## cubic In2O3, Fe-for-In substitution (Fe_In), charge +1, spin 2, on the In site with 6 O at a mean 2.19 Å, about C2 symmetry, nucleus: Fe with 6 O at 1.87 to 2.15 Å, part of the defect and with the most spin
HSE06 results
integrated spin magnetization in the atom's Voronoi volume: 3.772 electrons
Ns↑ − Ns↓ in the atom's PAW sphere: 0.023 electrons
l = 1 component of the spin population in the atom's PAW sphere: 0.029 electrons
atomic d spin population ρd (PAW sphere): 3.680 electrons

## diamond cubic Si (Fd-3m), pair made of substitutional N and substitutional Zn (N_Si–Zn_Si), charge 0, spin 1/2, about Cs symmetry, nucleus: Si with 3 Si at 2.33 to 2.36 Å and 1 Zn at 2.39 Å, 3.87 Å from the atom with the most spin
r2SCAN on HSE06 geometries results
integrated spin magnetization in the atom's Voronoi volume: 0.005 electrons

## zinc-blende SiC, carbon–silicon divacancy (V_C–V_Si), 3C polytype, charge 0, spin 1, about C3v symmetry, nucleus: Si with 4 C at 1.83 to 1.91 Å, 1.83 Å from the atom with the most spin, mean of 3 alike
r2SCAN on HSE06 geometries results
integrated spin magnetization in the atom's Voronoi volume: 0.001 electrons

## β-Si3N4 (P63/m), Ti on Si's site next to a vacancy of N, charge -2, spin 1/2, on the N site with 3 Si at a mean 1.74 Å, about Cs symmetry, nucleus: Si with 4 N at 1.67 to 1.76 Å, 3.2 Å from the atom with the most spin, mean of 2 alike
HSE06 results
integrated spin magnetization in the atom's Voronoi volume: 0.001 electrons
Ns↑ − Ns↓ in the atom's PAW sphere: 0.001 electrons

## sinoite (Si2N2O), Cu-for-Si substitution (Cu_Si), charge +1, spin 2, about C1 symmetry, nucleus: Si with 1 O at 1.61 Å and 3 N at 1.71 to 1.74 Å, 3.15 Å from the atom with the most spin, mean of 2 alike
r2SCAN on HSE06 geometries results
integrated spin magnetization in the atom's Voronoi volume: 0.000 electrons

## monoclinic HfO2 (P21/c), Si-for-Hf substitution (Si_Hf), charge -1, spin 1/2, about C1 symmetry, nucleus: Si with 3 O at 1.67 to 1.70 Å, part of the defect and with the most spin
DD-PBE0 on HSE06 geometries results
integrated spin magnetization in the atom's Voronoi volume: 0.608 electrons

## hafnon (HfSiO4), O vacancy (V_O), charge -3, spin 1/2, about Cs symmetry, nucleus: Hf with 7 O at 2.09 to 2.38 Å and 1 Hf at 3.06 Å, 3.06 Å from the atom with the most spin
HSE06 results
remark: the state is in doubt
integrated spin magnetization in the atom's Voronoi volume: 0.077 electrons
l = 1 component of the spin population in the atom's PAW sphere: 0.001 electrons
atomic d spin population ρd (PAW sphere): 0.055 electrons

## alpha-quartz SiO2, pair made of a C-for-O substitution and a Mg-for-Si substitution (C_O–Mg_Si), charge 0, spin 1, about C1 symmetry, nucleus: Si with 3 O at 1.62 Å and 1 C at 1.84 Å, 1.84 Å from the atom with the most spin
DD-PBE0 on HSE06 geometries results
remark: the ground state is unsure
integrated spin magnetization in the atom's Voronoi volume: 0.084 electrons

## rutile GeO2 (P42/mnm), pair made of a F-for-O substitution and a Ge vacancy (F_O–V_Ge), charge -2, spin 1/2, about Cs symmetry, nucleus: O with 2 Ge at 1.77 to 1.78 Å, 2.79 Å from the atom with the most spin, mean of 2 alike
r2SCAN on HSE06 geometries results
integrated spin magnetization in the atom's Voronoi volume: 0.037 electrons

## zinc-blende SiGe, F interstitial (F_i), an ordered alloy, charge 0, spin 1/2, about Cs symmetry, nucleus: Ge with 1 F at 2.20 Å and 3 Si at 2.36 Å, with the most spin
PBEsol on HSE06 geometries results
remark: this charge is never the stable one
integrated spin magnetization in the atom's Voronoi volume: 0.216 electrons

## cubic Y2O3 (Ia-3), oxygen divacancy (V_O–V_O), charge +1, spin 1/2, about C2 symmetry, nucleus: Y with 4 O at 2.23 to 2.24 Å, with the most spin
PBEsol on HSE06 geometries results
integrated spin magnetization in the atom's Voronoi volume: 0.197 electrons